First-principles data

m-hafnia, Mg–Ta complex (Mg_Hf–Ta_Hf); PBE0; E_bind for Mg_Hf (q = -2) + Ta_Hf (q = +1) -> (Mg_Hf-Ta_Hf) (q = -1) (energy released on pairing) 0.61 eV; E_bind for Mg_Hf (q = -2) + Ta_Hf (q = 0) -> (Mg_Hf-Ta_Hf) (q = -2) (energy released on pairing) 0.12 eV; E_bind for Mg_Hf (q = -2) + Ta_Hf (q = -1) -> (Mg_Hf-Ta_Hf) (q = -3) (energy released on pairing) -0.33 eV